Computed values

At the PBE level, Cs2Pb2Sn2O7 in P-3 (remark: doubtful: it includes the strain energy of another functional's geometry) shows a formation energy of -1.29 eV per atom.
At the PET-OMat-S (machine-learned potential) level, La4Mn7CoGe4 in R3m shows a formation energy of -0.20 eV per atom.
According to MACE-MPA-0 (machine-learned potential), Pd2BiSb in P-6m2 has a formation energy of -0.39 eV per atom.
At the PET-OMat-S (machine-learned potential) level, NbWMoS6 in Cm (remark: doubtful: it includes the strain energy of another functional's geometry) shows a formation energy of -0.89 eV per atom.
According to SevenNet-l3i5 (machine-learned potential), wurtzite mercuric telluride in P6_3mc has a formation energy of -0.17 eV per atom. In the lab, HgTe (F-43m) shows a formation enthalpy of -7.6 kcal/mol (298 K).
At the LDA level, Li2AgAlN2 in Pmn2_1 (remark: doubtful: it includes the strain energy of another functional's geometry) shows a formation energy of -0.73 eV per atom.
According to PET-OMAD-S+D3(BJ) (machine-learned potential), YLuCl6 in C2 has a formation energy of -2.24 eV per atom.
According to optB86b-vdW, tetragonal TlS in I4/mcm has a formation energy of -0.32 eV per atom. In experiments on it, the formation enthalpy is -52.72 kJ/mol, or -0.2732 eV/atom (298 K).
According to MACE-MPA-0 (machine-learned potential), SiGe5N8 in Cc has a formation energy of -0.29 eV per atom.
At the PBEsol+D3(BJ) level, GaAl5P2As4 in Cm (remark: doubtful: it includes the strain energy of another functional's geometry) shows a formation energy of -0.38 eV per atom.
At the rSCAN level, Ge2SbGaTe5 in P3m1 (remark: doubtful: it includes the strain energy of another functional's geometry) shows a formation energy of -0.08 eV per atom.
At the PET-OMat-S (machine-learned potential) level, Li4Sr3PbN4 in I-42m shows a formation energy of -0.39 eV per atom.
According to r2SCAN, HfSnS2Se2 in Pm (remark: doubtful: it includes the strain energy of another functional's geometry) has a formation energy of -1.01 eV per atom.
According to LDA, SnSiO4 in Cmmm (remark: doubtful: it includes the strain energy of another functional's geometry) has a formation energy of -2.31 eV per atom.
At the MACE-MPA-0+D3(BJ) (machine-learned potential) level, SnPtS4 in P2/m shows a formation energy of -0.50 eV per atom.
According to PW91, SbVTe4 in Pmn2_1 (remark: doubtful: it includes the strain energy of another functional's geometry) has a formation energy of -0.01 eV per atom.